Formula  Symmetry  Method  Remark  Result
HgIn₂Se₃Te  No. 8  HSE12  -  harmonic mean of the directional hole effective masses 0.314 m_0; G_VRH 16.78 GPa; isotropic Young's modulus in the Voigt–Reuss–Hill (VRH) scheme 42.92 GPa; frequency of the highest optical mode at Γ in the computed cell 208.2 cm⁻¹; mixing energy relative to HgIn₂Se₄ and HgIn₂Te₄ in the P-42m structure 4.891 meV per atom; VRH Poisson's ratio 0.279
Cs2KRbAu4Se4  Imm2  mBEEF  -  harmonic mean of the directional hole effective masses 0.958 m_0; mixing energy relative to CsRbAu₂Se₂ and CsKAu₂Se₂ in the Amm2 structure 0.555 meV per atom
Sn2Ge4SeTe5  P3m1  DFT (r2SCAN)  -  harmonic mean of the directional hole effective masses 0.531 m_0; G_VRH 20.89 GPa; isotropic Young's modulus in the Voigt–Reuss–Hill (VRH) scheme 50.98 GPa; second-order elastic constant C11 84.04 GPa; second-order elastic constant C12 19.33 GPa
Sr2Ca4TeSe2S3  C2  rev-vdW-DF2  -  harmonic mean of the directional hole effective masses 0.443 m_0
Cl₃CsI₂Rb₄  No. 71  r2SCAN+D3(BJ)-ATM  doubtful  harmonic mean of the directional hole effective masses 1.532 m_0
AsBiMg₂Na₂  No. 99  DFT (PBEsol)  doubtful: the gap is so narrow that the bands may be inverted  harmonic mean of the directional hole effective masses 0.373 m_0
CuInSnS4  I-4  DFT (r2SCAN)  doubtful: two programs disagree under PBEsol  harmonic mean of the directional hole effective masses 0.508 m_0
AlAs₇Ga₅In  No. 160  DFT (r2SCAN)  -  harmonic mean of the directional hole effective masses 0.181 m_0
gold(III) phosphate  No. 82  mBEEF  doubtful  harmonic mean of the directional hole effective masses 2.866 m_0
Li2TlBiO4  I-42m  GAM  doubtful: it relaxed to a cell whose proportions differ from the given one's by over 8%  harmonic mean of the directional hole effective masses 1.830 m_0; G_VRH 14.37 GPa; isotropic Young's modulus in the Voigt–Reuss–Hill (VRH) scheme 39.02 GPa; second-order elastic constant C11 118.2 GPa; second-order elastic constant C12 49.84 GPa
C₄CsKNa₂  No. 25  DFT (r2SCAN)  doubtful  harmonic mean of the directional hole effective masses 1.856 m_0
Rb2NbSeBrCl4  I4mm  DFT (r2SCAN)  -  harmonic mean of the directional hole effective masses 1.673 m_0; frequency of the highest optical mode at Γ in the computed cell 343.9 cm⁻¹; mixing energy relative to Rb₂NbSeCl₅ and Rb₂NbSeBr₅ in the I4mm structure -4.648 meV per atom
CdPb₂SSe₂  No. 44  DFT (PBEsol)  doubtful: the gap is so narrow that the bands may be inverted  harmonic mean of the directional hole effective masses 0.238 m_0
Cl₅LiSn₂  No. 1  DFT (PBEsol)  doubtful  harmonic mean of the directional hole effective masses 1.058 m_0
Ag₂B₂S₂SeTe  No. 5  DFT (PBEsol)  -  harmonic mean of the directional hole effective masses 0.462 m_0; G_VRH 27.97 GPa; isotropic Young's modulus in the Voigt–Reuss–Hill (VRH) scheme 75.14 GPa; frequency of the highest optical mode at Γ in the computed cell 670.3 cm⁻¹; VRH Poisson's ratio 0.343; vL (polycrystal) 4.457 km s⁻¹
scandium sesquiselenide  No. 166  r2SCAN+rVV10  -  harmonic mean of the directional hole effective masses 0.733 m_0
Al₂O₈PSb  No. 65  DFT (r2SCAN)  -  harmonic mean of the directional hole effective masses 1.461 m_0
caesium azide  No. 123  DFT (PBEsol)  -  harmonic mean of the directional hole effective masses 2.067 m_0; G_VRH 5.27 GPa; isotropic Young's modulus in the Voigt–Reuss–Hill (VRH) scheme 14.42 GPa; second-order elastic constant C11 29.01 GPa; second-order elastic constant C12 8.00 GPa
rubidium cyanamide  No. 12  optB86b-vdW  doubtful  harmonic mean of the directional hole effective masses 2.466 m_0
Pb₅SSe₄  No. 12  DFT (r2SCAN)  doubtful  harmonic mean of the directional hole effective masses 0.139 m_0
Bi₂K₂MgSr  No. 115  mBJ  doubtful  harmonic mean of the directional hole effective masses 2.192 m_0
HfSi2GeO8  Cmmm  DFT (PBEsol)  -  harmonic mean of the directional hole effective masses 1.545 m_0; G_VRH 145.5 GPa; isotropic Young's modulus in the Voigt–Reuss–Hill (VRH) scheme 366.9 GPa; VRH Poisson's ratio 0.261; vL (polycrystal) 8.367 km s⁻¹
As₂Na₂Th  No. 164  PBEsol+D4+SOC  doubtful  harmonic mean of the directional hole effective masses 0.433 m_0
Be2Si2P3As  C2  DFT (LDA)  -  harmonic mean of the directional hole effective masses 0.283 m_0
AlAs₃B₂InP  No. 8  TASK  -  harmonic mean of the directional hole effective masses 0.258 m_0
CsLi₂N  No. 1  DFT (LDA)  doubtful  harmonic mean of the directional hole effective masses 1.207 m_0
GaOPSSe₂  No. 1  DFT (r2SCAN)  -  harmonic mean of the directional hole effective masses 1.478 m_0; frequency of the highest optical mode at Γ in the computed cell 967.6 cm⁻¹; mixing energy relative to GaPOS₃ and GaPOSe₃ in the P1 structure -0.480 meV per atom
PbSe₂Te₃Zn₄  No. 160  r2SCAN+SOC  -  harmonic mean of the directional hole effective masses 0.273 m_0
KLi₂P  No. 160  BLYP  doubtful  harmonic mean of the directional hole effective masses 0.621 m_0
As₂BaSb  No. 12  DFT (r2SCAN)  -  harmonic mean of the directional hole effective masses 0.876 m_0
FI₂Y  No. 194  DFT (LDA)  -  harmonic mean of the directional hole effective masses 0.584 m_0; G_VRH 18.68 GPa; isotropic Young's modulus in the Voigt–Reuss–Hill (VRH) scheme 47.65 GPa; second-order elastic constant C11 102.4 GPa; second-order elastic constant C12 41.18 GPa
NaSnCl3  R3c  vdW-DF  -  harmonic mean of the directional hole effective masses 1.099 m_0